Simulation summary

When Hg<sub>Au</sub> (site 2 of 3) in monoclinic Au<sub>3</sub>Cu (C2/m) (1/24 substitution) is calculated with LDA, the density of states within about 0.4 eV of the Fermi level is 0.278 states/eV per atom.
When the (010) surface of MgZnS2 (Pnma) (5.5 Å film) is calculated with HISS (remark: doubtful: it includes the strain energy of another functional's geometry), the surface energy is 0.78 J/m².
When As<sub>Se</sub> (site 1 of 4) in rhombohedral HgZn<sub>4</sub>SSe<sub>4</sub> (R3m) (1/12 substitution) is calculated with r2SCAN, the computed widest gap near the Fermi level is 0.782 eV and the computed gap between filled and empty levels is 0.000 eV.
We ran r2SCAN on a neutral Cu-on-Sb antisite in Cu3SbTe4 (I-42m) (40-atom cell) and found that its mean outward shift of the defect site's first shell of neighbours is -0.262 Å and its largest shift of a host atom is 0.262 Å.
When hexagonal Y<sub>3</sub>NiIn<sub>3</sub>Sn<sub>2</sub> (P-62m) is calculated with PBEsol, the volume is 23.0 Å³ per atom.
When orthorhombic Ta<sub>5</sub>Sn(010) (Cmmm) (d<sub>slab</sub> = 13.7 Å) is calculated with MS-B86bl (remark: doubtful: it includes the strain energy of another functional's geometry), the surface energy is 3.06 J/m².
When the (0001) surface of Mg2Sc2Ag3 (R-3m) (21.3 Å film) is calculated with vdW-DF (remark: doubtful: it includes the strain energy of another functional's geometry), the surface energy is 0.72 J/m².
When alpha-Ti<sub>2</sub>O<sub>3</sub> is calculated with LDA, the density of states within about 0.4 eV of the Fermi level is 0.585 states/eV per atom.
We ran PBEsol+D3(BJ) on monoclinic CdGePAs(010) (Cc) (d<sub>slab</sub> = 4.1 Å) and found that its electron affinity is 4.38 eV.
We ran PBEsol on monoclinic Cs<sub>2</sub>LaBiSe<sub>4</sub> (P2/m) and found that its hole mass (harmonic mean over directions) is 0.507 m_e, its shear modulus (Hill average) is 18.60 GPa, its Young's modulus (Hill average) is 47.36 GPa, its Poisson's ratio (Hill average) is 0.273, its longitudinal speed of sound in a polycrystal is 3.243 km/s and its transverse speed of sound in a polycrystal is 1.811 km/s.
When Si<sub>Sb</sub> (site 3 of 4) in tetragonal In<sub>5</sub>Ga<sub>2</sub>Sb<sub>7</sub> (I-4m2) (1/14 substitution) is calculated with r2SCAN, the lattice constant a is 4.502 Å, the lattice constant c is 45.17 Å, the mean distance from the doped site to its 4 nearest neighbours is 2.599 Å and the change in volume per atom is -1.959 %.
When Vac<sub>O</sub>[0] (3-fold site) in trigonal BaFeS<sub>2</sub>O<sub>8</sub> (P-3) (calculated in a cell of 36 atoms) is calculated with HSE06, the computed gap between filled and empty levels is 3.883 eV, the net spin moment of the cell is 12 μB and the largest spin moment on one atom is 3.594 μB.
We ran PBEsol on Vac<sub>N</sub>[0] (site 1 of 2) in trigonal Ta<sub>2</sub>N (P-31m) (supercell of 27 atoms, under nitrogen-rich conditions) and found that its formation energy is 3.57 eV.
We ran HSE06 on monoclinic Tl<sub>2</sub>SnF<sub>2</sub>Br<sub>2</sub>Cl<sub>2</sub> (C2/m) and found that its computed band gap is 3.44 eV.
When Se substituting for S (next to 4 Mg) in Mg2HgZnS4 (R3m) (6.25% Se) is calculated with LDA (remark: doubtful: the cell isn't fully relaxed), the computed widest gap near the Fermi level is 0.933 eV and the computed gap between filled and empty levels is 0.933 eV.
We ran r2SCAN on Al<sub>Zn</sub> (site 3 of 3) in monoclinic Mg<sub>3</sub>Cd<sub>2</sub>Zn<sub>3</sub>O<sub>8</sub> (Pm) (1/6 substitution) and found that its substitution energy is -3.37 eV.
When hexagonal Pd<sub>3</sub>In (P6<sub>3</sub>/mmc) is calculated with r2SCAN+SOC, the volume is 16.0 Å³ per atom.
We ran r2SCAN+D3(BJ) on Na substituting for Sr in Sr2Al3Sn (R-3m) (1 in 8) and found that its density of states within about 0.4 eV of the Fermi level is 0.393 states/eV per atom.
When rhombohedral Fe<sub>3</sub>GaAl(10-11) (R-3m) (d<sub>slab</sub> = 16.7 Å) is calculated with PET-OMat-S (machine-learned potential), the surface energy is 1.73 J/m².
We ran r2SCAN on trigonal Hf<sub>2</sub>Ni<sub>3</sub>CuAl<sub>2</sub>(11-20) (P3m1) (d<sub>slab</sub> = 8.2 Å) and found that its surface energy is 2.25 J/m².
When trigonal La<sub>3</sub>PdAl<sub>3</sub>Si<sub>2</sub> (P31m) is calculated with r2SCAN+SOC, the density of states within about 0.4 eV of the Fermi level is 0.456 states/eV per atom.
When the (100) surface of Mg2CdZn2Se5 (I-4m2) (6.2 Å film) is calculated with HISS, the ionization energy is 6.46 eV.
When Ta3V8Au (P3m1) is calculated with PBEsol, the bulk modulus is 205 GPa.
We ran AM05 on a 2D sheet of WMo<sub>2</sub>O<sub>8</sub> and found that its density of states within about 0.4 eV of the Fermi level is 0.277 states/eV per atom.